When a Znᵢ center in 2H-WSe₂ in P6₃/mmc, No. 194 is calculated with r²SCAN+rVV10 with HSE06 band edges (remark: a lower state may be missing), the ZPL (h⁺ capture at q = 0) is 0.81 eV, the reorganization energy for hole capture by the q = 0 defect is 0.03 eV and the free-to-bound emission linewidth at 300 K (hole capture in charge state 0) is 0.10 eV.

We ran r²SCAN with HSE06 band edges on a Crᵢ center in Si (remark: a lower state may be missing) and found that its ZPL (h⁺ capture at q = 0) is 0.93 eV.

We ran r²SCAN with HSE06 band edges on a C_Al center in CuAu-ordered AlGaAs₂ in P4̄m2, No. 115 (atomically ordered alloy) (remark: this method missed its lab check on levels) and found that its ZPL (h⁺ capture at q = 0) is 1.23 eV, its reorganization energy for hole capture by the q = 0 defect is 0.14 eV, its average phonon energy for hole capture in charge state 0 is 29 meV, its Huang–Rhys factor (lower bound) for hole capture in the 0 charge state is 4.9, its classical nonradiative hole-trapping barrier (defect charge 0 before capture) is 2.10 eV and its free-to-bound emission linewidth at 300 K (hole capture in charge state 0) is 0.21 eV.

We ran DD-RSH-CAM on a vanadium substitutional on Zr in TiZrPb₂O₆ in R3m, No. 160 (remark: this method missed its lab check on levels) and found that its no-phonon line energy for electron trapping by the defect in charge state 0 is 2.30 eV, its E_rel (e⁻ capture at q = 0) is 1.60 eV, its mean energy of the phonons coupled to electron capture by a center of charge 0 is 81 meV and its classical NMP barrier (e⁻ capture, initial charge state 0) is 0.07 eV.

When interstitial Fe in monoclinic HfO2 in P21/c is calculated with DD-RSH-CAM (remark: a lower state may be missing; this method missed its lab check on levels), the ZPL (h⁺ capture at q = +1) is 4.90 eV, the reorganization energy for hole capture by the q = +1 defect is 0.94 eV, the average phonon energy for hole capture in charge state +1 is 63 meV, the Huang–Rhys factor (lower bound) for hole capture in the +1 charge state is 15.0, the classical nonradiative hole-trapping barrier (defect charge +1 before capture) is 4.15 eV and the peak photon energy emitted if hole capture by the +1 charge state is radiative is 3.96 eV.

We ran r²SCAN+rVV10 with HSE06 band edges on a Wᵢ center in AlIn₃As₄ in P4̄3m, No. 215 (atomically ordered alloy) (remark: a lower state may be missing) and found that its no-phonon line energy for electron trapping by the defect in charge state +3 is 0.62 eV and its E_rel (e⁻ capture at q = +3) is 0.40 eV.

When a W_Zr center in ZrO₂ in Pca2₁, No. 29 is calculated with DD-RSH-CAM, the ZPL (h⁺ capture at q = +1) is 3.67 eV, the reorganization energy for hole capture by the q = +1 defect is 1.13 eV, the average phonon energy for hole capture in charge state +1 is 76 meV, the Huang–Rhys factor (lower bound) for hole capture in the +1 charge state is 14.9, the classical nonradiative hole-trapping barrier (defect charge +1 before capture) is 1.42 eV and the peak photon energy emitted if hole capture by the +1 charge state is radiative is 2.54 eV.

When a Ru_Al center in alpha-Al₂O₃ is calculated with DD-RSH-CAM, the ZPL (h⁺ capture at q = -1) is 5.54 eV, the reorganization energy for hole capture by the q = -1 defect is 1.14 eV, the average phonon energy for hole capture in charge state -1 is 93 meV, the Huang–Rhys factor (lower bound) for hole capture in the -1 charge state is 12.2, the classical nonradiative hole-trapping barrier (defect charge -1 before capture) is 4.26 eV and the peak photon energy emitted if hole capture by the -1 charge state is radiative is 4.40 eV.

When C on S's site in zinc-blende CdS in F-43m is calculated with r²SCAN with HSE06 band edges, the ZPL (h⁺ capture at q = -1) is 1.15 eV, the reorganization energy for hole capture by the q = -1 defect is 0.40 eV, the average phonon energy for hole capture in charge state -1 is 21 meV, the Huang–Rhys factor (lower bound) for hole capture in the -1 charge state is 19.4, the classical nonradiative hole-trapping barrier (defect charge -1 before capture) is 0.35 eV and the free-to-bound emission linewidth at 300 K (hole capture in charge state -1) is 0.35 eV.

When interstitial H in MgO in Fm-3m is calculated with r²SCAN with HSE06 band edges, the ZPL (h⁺ capture at q = -1) is 4.35 eV, the reorganization energy for hole capture by the q = -1 defect is 1.91 eV, the average phonon energy for hole capture in charge state -1 is 66 meV, the Huang–Rhys factor (lower bound) for hole capture in the -1 charge state is 29.0, the classical nonradiative hole-trapping barrier (defect charge -1 before capture) is 0.78 eV and the free-to-bound emission linewidth at 300 K (hole capture in charge state -1) is 0.90 eV.

When a Sb_Si center in α-quartz SiO₂ in P3₂21, No. 154 is calculated with DFT-HSE06 (remark: this method missed its lab check on levels), the ZPL (h⁺ capture at q = -1) is 3.96 eV, the reorganization energy for hole capture by the q = -1 defect is 1.44 eV, the average phonon energy for hole capture in charge state -1 is 79 meV, the peak photon energy emitted if hole capture by the -1 charge state is radiative is 2.52 eV and the free-to-bound emission linewidth at 300 K (hole capture in charge state -1) is 0.83 eV.

We ran DFT-HSE06 on a Siᵢ center in Al₇InN₈ in Cm, No. 8 (atomically ordered alloy) (remark: a lower state may be missing; not converged with the cell's size; this method missed its lab check on levels) and found that its ZPL (h⁺ capture at q = -1) is 3.49 eV, its reorganization energy for hole capture by the q = -1 defect is 0.34 eV, its average phonon energy for hole capture in charge state -1 is 144 meV, its classical nonradiative hole-trapping barrier (defect charge -1 before capture) is 7.36 eV, its peak photon energy emitted if hole capture by the -1 charge state is radiative is 3.16 eV and its free-to-bound emission linewidth at 300 K (hole capture in charge state -1) is 0.52 eV.

We ran r²SCAN with HSE06 band edges on a Nᵢ center in WO₃ in P2₁/c, No. 14 (remark: a lower state may be missing) and found that its ZPL (h⁺ capture at q = +1) is 1.67 eV and its reorganization energy for hole capture by the q = +1 defect is 1.21 eV.

When an Y_B center in c-BP is calculated with DD-RSH-CAM, the no-phonon line energy for electron trapping by the defect in charge state +1 is 1.10 eV, the E_rel (e⁻ capture at q = +1) is 0.13 eV, the mean energy of the phonons coupled to electron capture by a center of charge +1 is 52 meV, the Huang–Rhys factor S (lower bound, electron capture, q = +1) is 2.6, the classical NMP barrier (e⁻ capture, initial charge state +1) is 1.74 eV and the luminescence band maximum for radiative capture of an electron by the defect with charge +1 is 0.97 eV.

We ran DD-RSH-CAM on interstitial W in GaAl7N8 in Cm (an ordered alloy) (remark: a lower state may be missing; this method missed its lab check on levels) and found that its no-phonon line energy for electron trapping by the defect in charge state +3 is 3.20 eV, its E_rel (e⁻ capture at q = +3) is 0.72 eV, its mean energy of the phonons coupled to electron capture by a center of charge +3 is 75 meV, its classical NMP barrier (e⁻ capture, initial charge state +3) is 2.13 eV, its luminescence band maximum for radiative capture of an electron by the defect with charge +3 is 2.48 eV and its PL band width W(300 K) for electron capture by the +3 state is 0.58 eV.

We ran DFT-HSE06 on Au on Zr's site in HfZrO4 in P-1 (an ordered alloy) and found that its ZPL (h⁺ capture at q = -2) is 3.38 eV, its reorganization energy for hole capture by the q = -2 defect is 1.28 eV, its average phonon energy for hole capture in charge state -2 is 65 meV, its Huang–Rhys factor (lower bound) for hole capture in the -2 charge state is 19.8, its classical nonradiative hole-trapping barrier (defect charge -2 before capture) is 0.87 eV and its peak photon energy emitted if hole capture by the -2 charge state is radiative is 2.11 eV.